Simulation summary

According to r²SCAN, a (310)-oriented surface of AlTh₂H₄ [No. 140] (terminated by H over Th) has an out-of-plane displacement of outer hydrogen atoms (positive away from the slab centre) of -0.01 Å.
According to r²SCAN, the (101) surface of Bi2O2Se [I4/mmm] (ending in Bi over O) has an out-of-plane displacement of outer bismuth atoms (positive away from the slab centre) of -0.17 Å.
According to r2SCAN+rVV10, the (11-21) surface of YbMg2Sb2 [P-3m1] (ending in Mg over Sb) has an out-of-plane displacement of outer magnesium atoms (positive away from the slab centre) of -0.81 Å.
At the r²SCAN level, the (101) surface of Bi2B8O15 [P-1] (ending in B over half a plane of O, half a plane of B, half a plane of O, O and O) shows an out-of-plane displacement of outer boron atoms (positive away from the slab centre) of -0.53 Å.
According to r2SCAN+rVV10, a (010)-oriented surface of TaBa₃As₃O [No. 62] (terminated by Ba over As) has an out-of-plane displacement of outer barium atoms (positive away from the slab centre) of -0.07 Å.
According to r²SCAN, the (10-11) surface of Ba4Mn3ScO12 [R-3m] (ending in half a plane of Sc over Ba) has an out-of-plane displacement of outer scandium atoms (positive away from the slab centre) of -0.30 Å.
According to r²SCAN, a (101)-oriented surface of RhMg₂ [No. 139] (terminated by half a plane of Rh over Mg) has an out-of-plane displacement of outer rhodium atoms (positive away from the slab centre) of -0.38 Å.
At the r²SCAN level, a (103)-oriented surface of Pt₂ErSi₂ [No. 139] (terminated by Pt over Si) shows an out-of-plane displacement of outer platinum atoms (positive away from the slab centre) of -0.40 Å.
At the r²SCAN level, a (001)-oriented surface of SnAg₃P₇ [No. 11] (terminated by 3 Ag over 3 P) shows an out-of-plane displacement of outer silver atoms (positive away from the slab centre) of -0.40 Å.
According to r2SCAN+rVV10, the (111) surface of Y2ZnSe4 [Fd-3m] (ending in half a plane of Y over Zn) has an out-of-plane displacement of outer yttrium atoms (positive away from the slab centre) of -0.28 Å.
According to r²SCAN, a (010)-oriented surface of FeTh₂B₁₀ [No. 55] (terminated by B over B and Th) has an out-of-plane displacement of outer boron atoms (positive away from the slab centre) of -0.05 Å.
According to r²SCAN, a (101̄0)-oriented surface of AlMnLa₃S₇ [No. 173] (terminated by S over S and La) has an out-of-plane displacement of outer sulfur atoms (positive away from the slab centre) of -0.13 Å.
According to r²SCAN, a (001)-oriented surface of NbLuO₄ [No. 13] (terminated by O over O and LuNb) has an out-of-plane displacement of outer oxygen atoms (positive away from the slab centre) of -0.15 Å.
According to r²SCAN, the (001) surface of Ag3Sb [Pmmn] (ending in AgSb over 2 Ag) has an out-of-plane displacement of outer silver atoms (positive away from the slab centre) of -0.17 Å and an out-of-plane displacement of outer antimony atoms (positive away from the slab centre) of 0.07 Å.
At the r²SCAN level, a (101̄1)-oriented surface of AlB2-type Ga₂Ba [No. 191] (terminated by Ga over Ba) shows an out-of-plane displacement of outer gallium atoms (positive away from the slab centre) of -0.35 Å.
At the r²SCAN level, the (0001) surface of SrLaPd4In2 [P-6m2] (ending in half a plane of Sr over Pd) shows an out-of-plane displacement of outer strontium atoms (positive away from the slab centre) of -0.25 Å.